Q: What does DFT (r2SCAN) give for NaLiBa2Nb4O12 (space group I4/mmm) (at 6 GPa)?
A: The change in volume is -3.790 %.

Task: estimate the hybrid DFT (HSE06) result for trigonal NiCs<sub>2</sub>TeO<sub>6</sub> (space group P-3m1) (at 16 GPa).
Answer: change in volume -23.56 %

Task: estimate the DFT (r2SCAN) result for tetragonal Ni<sub>2</sub>CoRu<sub>5</sub> (space group I4/mmm) (at 8 GPa).
Answer: change in volume -2.645 %

Task: estimate the r2SCAN+rVV10 result for Sn2GeS6 (space group R-3) (at 2 GPa).
Answer: change in volume -5.422 %

Task: estimate the DFT (r2SCAN) result for tetragonal Rh<sub>2</sub>YB<sub>2</sub>C (space group I4/mmm) (at 5 GPa).
Answer: change in volume -2.207 %

Q: What does DFT (r2SCAN) give for NaTiS2 (space group P-3m1) (at 5 GPa)?
A: The change in volume is -6.276 %.

Q: What does DFT (r2SCAN) give for tetragonal Al<sub>5</sub>FeHf (space group P4/mmm) (at 2.5 GPa)?
A: The change in volume is -1.924 %.

Q: What does DFT (r2SCAN) give for TaNb6WC4 (space group P3m1) (at 2 GPa)?
A: The change in volume is -0.794 %.

Task: estimate the DFT (PBEsol) result for hexagonal Ni<sub>13</sub>Pd<sub>3</sub> (space group P-6m2) (at 2.5 GPa).
Answer: change in volume -1.101 %

Task: estimate the r2SCAN+D3(BJ) result for C7H10N2O2 (space group P-1) (at 2 GPa) (remark: doubtful: two programs disagree under rVV10).
Answer: change in volume -10.04 %

Q: What does DFT (r2SCAN) give for CuPt-ordered GaP<sub>0.5</sub>As<sub>0.5</sub> (at 2 GPa)?
A: The change in volume is -2.332 %.

Q: What does r2SCAN+rVV10 give for rhombohedral Si<sub>7</sub>C<sub>5</sub>Ge<sub>2</sub> (space group R3m) (at 1 GPa)?
A: The change in volume is -1.157 %.

Task: estimate the DFT (r2SCAN) result for hexagonal AlRuZr<sub>4</sub>C<sub>2</sub> (space group P-6m2) (at 8 GPa).
Answer: change in volume -4.716 %

Task: estimate the hybrid DFT (HSE06) result for trigonal CdPbSe<sub>2</sub> (space group P3m1) (at 2 GPa).
Answer: change in volume -4.742 %

Q: What does hybrid DFT (HSE06) give for hexagonal LiICl<sub>2</sub> (space group P6<sub>3</sub>/mmc) (at 1 GPa)?
A: The change in volume is -5.031 %.

Q: What does DFT (r2SCAN) give for rhombohedral ZrSc<sub>8</sub>N<sub>6</sub> (space group R-3) (at 4.5 GPa)?
A: The change in volume is -3.132 %.